DFT results

Crystal  Case  Theory  Remark  Result
a-HfO2 (6.7 OH/nm²)  reaction [C4H9S]* + ZrCp(NMe2)3 → NMe2* + [C4H9S]Zr(C5H5)(NMe2)2 (ZrCp(NMe2)3 = (cyclopentadienyl)tris(dimethylamido)zirconium) at a full inhibitor layer of butanethiol (bound by BuSH + OH* → C4H9S* + H2O; 3.3 per nm²), A = 1.19 nm² per cell  r2SCAN+rVV10  not checked against measurements; from a constrained structure, not a true saddle; one patch of a glass that a learned potential made  apparent activation energy relative to the separated reactants 0.39 eV; activation barrier from the adsorbed state 1.20 eV
bare W(110) surface  reaction Hf(OiPr)4 → Hf(OiPr)3* + OiPr* (Hf(OiPr)4 = tetraisopropoxohafnium) at a full inhibitor layer of butanethiol (bound by BuSH → C4H9S* + ½ H2; 6.1 per nm²), 1.48 nm² surface unit cell, gas-phase pressure of 10 Pa  transition-state theory on optB88-vdW//r2SCAN+rVV10  not checked against measurements; a structure isn't fully relaxed; from a constrained structure, not a true saddle; with estimated vibrations  log k (base 10, k in s⁻¹) for the surface reaction from the adsorbed state at 250 °C -77.3
disordered RuO2 layer on Ru(0001), with 3.8 OH per nm² (a model of ruthenium's native oxide)  reaction [C4H11O3P]* + Ru(tmm)(CO)3 → [C4H11O3P]Ru(tmm)(CO)2* + CO (Ru(tmm)(CO)3 = tricarbonyl(trimethylenemethane)ruthenium) at a full inhibitor layer of butylphosphonic acid (bound by BuPO3H2 + OH* → PC4H10O3* + H2O; 3.8 per nm²), 1.57 nm² cell, gas at 10 Pa  transition-state theory on r2SCAN+rVV10  not checked against measurements; one patch of a glass that a learned potential made; with estimated vibrations  lg(k_des/s⁻¹) for gaseous product desorption, T = 250 °C 10.0; log10 γ (γ = reaction probability per collision) at 250 °C -15.6
bare Cu(100) surface  reaction MoCl5 → MoCl4* + Cl* at a full inhibitor layer of butanethiol (bound by BuSH → C4H9S* + ½ H2; 5.9 per nm²), less one molecule per cell,, A = 1.01 nm² per cell  rev-vdW-DF2//r2SCAN+rVV10  not checked against measurements; includes a rearrangement of the surface; the inhibitors move aside, over an unknown barrier; the reference layer relaxed to a lower form  energy of the adsorbed products relative to the separated reactants -1.72 eV
Si(100)-(2×1), with one H on each dimer atom, carrying the product of Si-H* + Ru(tmm)(CO)3 → Si-Ru(CO)3(tmm·H)*  H2 adsorbed, A = 1.18 nm² per cell  transition-state theory on optB88-vdW//r2SCAN+rVV10  not checked against measurements; the precursor's own reaction is doubtful  base-10 logarithm of the rate constant for desorption of the intact molecule in s⁻¹ at 150 °C 12.3; base-10 logarithm of the rate constant for desorption of the intact molecule in s⁻¹ at 250 °C 12.2; base-10 logarithm of the rate constant for desorption of the intact molecule in s⁻¹ at 350 °C 12.1; base-10 logarithm of the rate constant for desorption of the intact molecule in s⁻¹ at 450 °C 12.0
bare Ru(0001) surface  H2O adsorbed on a full inhibitor layer of diethyl sulfide (bound by Et2S → C2H5S* + C2H5*; 2.5 per nm²), A = 1.57 nm² per cell  r2SCAN+rVV10  this method missed its lab check on layers' densities and losses; the reference surface relaxed to a lower form  adsorption energy for molecular (undissociated) adsorption, negative if favourable -0.55 eV
bare Mo(110) surface  Mo(CO)6 adsorbed on a full inhibitor layer of N,N-dimethylaniline (bound by PhNMe2 → C8H10N* + ½ H2; 2.0 per nm²), less one molecule per cell,, 1.54 nm² surface unit cell, gas-phase pressure of 10 Pa  transition-state theory on optB88-vdW//r2SCAN+rVV10  not checked against measurements; the adsorbed molecule has taken so much charge that it has all but reacted; with estimated vibrations  log₁₀ of the equilibrium fractional surface coverage of the undissociated molecule at 250 °C, reactions excluded 0.0
a-SiO2 (4.1 OH/nm²)  tris(tert-butoxy)(hydroxy)silane adsorbed on a full inhibitor layer of (dimethylamino)trimethylsilane (bound by SiMe3(NMe2) + H* → SiC3H9* + C2H7N; 2.8 per nm²), less one molecule per cell,, A = 1.45 nm² per cell  ωB97M-V//r2SCAN+rVV10  not checked against measurements; one patch of a glass that a learned potential made; the slab has a lower form  adsorption energy for molecular (undissociated) adsorption, negative if favourable -1.03 eV
clean TiN(100) surface  reaction [C6H6N]* + WCl5 → Cl* + [C6H6N]WCl4 at a full inhibitor layer of aniline (bound by aniline → C6H6N* + ½ H2; 4.5 per nm²), 1.78 nm² surface unit cell, gas-phase pressure of 10 Pa  transition-state theory on rev-vdW-DF2//r2SCAN+rVV10  not checked against measurements; from a constrained structure, not a true saddle; the top may be a constrained point on the way into the layer; with estimated vibrations  log10 γ (γ = reaction probability per collision) at 400 °C -17.1
β-Si3N4(0001) with 6.0 OH and 6.0 NH per nm², carrying the product of O-H* + Mo(MeCp)(CO)2(NO) → O-Mo(CO)2(NO)* + MeCpH  reaction Mo(CO)2(NO)* + H2 → MoH(CO)2(NO)* + H* (with that H on an atom that held the fragment), 1.50 nm² surface unit cell, gas-phase pressure of 10 Pa  transition-state theory on ωB97M-V//r2SCAN+rVV10  not checked against measurements; the precursor's own reaction is doubtful; the slab has a lower form; with estimated vibrations  log k (base 10, k in s⁻¹) for the surface reaction from the adsorbed state at 250 °C 2.0
amorphous WO3 with 4.1 OH per nm² (a model of tungsten's native oxide)  reaction MoCl5 → MoCl4* + Cl* at a full inhibitor layer of butylphosphonic acid (bound by BuPO3H2 + OH* → PC4H10O3* + H2O; 1.4 per nm²), 1.46 nm² cell  optB88-vdW//r2SCAN+rVV10  not checked against measurements; from a constrained structure, not a true saddle; one patch of a glass that a learned potential made; the top may be a constrained point on the way into the layer  apparent activation energy relative to the separated reactants -0.37 eV; ΔE_TS, inhibited minus uninhibited surface, each at its best site 0.44 eV
a-Al2O3 (7.2 OH/nm²)  reaction [C8H17O3P]H* + MoO2Cl2 → [C8H17O3P]MoO2Cl* + HCl at a full inhibitor layer of octylphosphonic acid (bound by OctPO3H2 → OctPO3H2*; 4.5 per nm²), less one molecule per cell,, 1.11 nm² surface unit cell, gas-phase pressure of 10 Pa  transition-state theory on HSE06-D3(BJ)//r2SCAN+rVV10  not checked against measurements; from a constrained structure, not a true saddle; one patch of a glass that a learned potential made; the products lie above the transition state; the reference layer relaxed to a lower form; the slab has a lower form; with estimated vibrations  k_B T² d ln k/dT for the reaction from the adsorbed state at 400 °C 0.57 eV; log k (base 10, k in s⁻¹) for the surface reaction from the adsorbed state at 400 °C 8.9; log10 γ (γ = reaction probability per collision) at 400 °C -3.1
wurtzite ZnO(0001) surface hydroxylated with 5.6 OH/nm² at bridging sites  reaction O-H* + RuCp2 → O-Ru(C5H5)* + CpH (RuCp2 = bis(cyclopentadienyl)ruthenium), A = 1.08 nm² per cell  optB88-vdW//r2SCAN+rVV10  r2SCAN+rVV10 missed its lab check on barriers; the polar slab has an unscreened field  activation barrier from the adsorbed state 1.71 eV; apparent activation energy relative to the separated reactants 0.92 eV
amorphous MoO3 with 4.1 OH/nm² (model of the native oxide on Mo)  reaction Ru(tmm)(CO)3 → Ru(tmm)(CO)2* + CO (Ru(tmm)(CO)3 = tricarbonyl(trimethylenemethane)ruthenium) at a full inhibitor layer of butylphosphonic acid (bound by BuPO3H2 + OH* → PC4H10O3* + H2O; 3.4 per nm²), A = 1.46 nm² per cell  r2SCAN+rVV10  not checked against measurements; from a constrained structure, not a true saddle; one patch of a glass that a learned potential made  apparent activation energy relative to the separated reactants 1.76 eV; activation barrier from the adsorbed state 2.30 eV; ΔE_TS, inhibited minus uninhibited surface, each at its best site 0.97 eV
bare Pt(111) surface  reaction [C4H9O3P]H* + MoO2Cl2 → [C4H9O3P]MoO2Cl* + HCl at a full inhibitor layer of butylphosphonic acid (bound by BuPO3H2 → PC4H10O3* + ½ H2; 4.8 per nm²), 1.67 nm² surface unit cell, gas-phase pressure of 10 Pa  transition-state theory on rev-vdW-DF2//r2SCAN+rVV10  not checked against measurements; a chelated product may be lower; with estimated vibrations  log10(r_net / s⁻¹) per site at 250 °C, competing reactions neglected -4.0; log10(r_net / s⁻¹) per site at 400 °C, competing reactions neglected -3.2; log10(r_net / s⁻¹) per site at 550 °C, competing reactions neglected -2.6